Calculated properties

Within HSE06, Ga$_{6}$AlN$_{7}$ (R3m, no. 160) is found to have a theoretical bandgap energy of 3.22 eV.